Computed values

Crystal  Symmetry  System  Functional  Remark  Interaction energy of the pair (negative for attraction) [eV]
Li$_8$BC$_7$  P-1  middle pair  GGA-PBEsol  -  -3.884
Pt$_2$Ta$_2$S$_5$ClSe$_2$  P3m1  far configuration  optB88-vdW  doubtful: the reference from which the result counts may be unsound  -1.030
Hf$_{12}$As$_2$S$_{19}$Se$_3$  R3  middle pair  PBE+D3(BJ)  -  -0.157
Ga$_9$In$_2$GeAs$_{12}$  Cm  near pair  revPBE+D3(BJ)  doubtful: it includes the strain energy of another functional's geometry  0.096
Si6CN7  P-3  far pair  GGA-PBEsol  -  -0.127
TiY$_7$N$_8$  Fmm2  near pair  CHGNet 0.3.0 (machine-learned potential)  -  -0.053
Nb$_8$HfN$_9$  I4$_1$md  far configuration  GGA-PBEsol  -  0.038
Na4Cu2Ti2S7Cl  P3m1  far pair  GGA-PBEsol  doubtful: the cells may differ in a second way, such as a distortion that only some of them made, so their differences needn't come from the stated change  -1.847
Al$_9$Ga$_3$O$_{16}$N$_2$  P1  far configuration  MACE-MPA-0 (machine-learned potential)  -  0.776
Sn$_9$Se$_{16}$Cl$_2$  R3m  far configuration  DFT-LDA  doubtful: it includes the strain energy of another functional's geometry  -0.030
Sc$_2$Y$_2$Si$_2$O$_9$F  P1  middle pair  GGA-PBEsol  doubtful: the reference from which the result counts may be unsound  0.314
Ag$_2$MgNa$_5$O$_4$  C2  far configuration  PET-OMAD-S (machine-learned potential)  -  1.060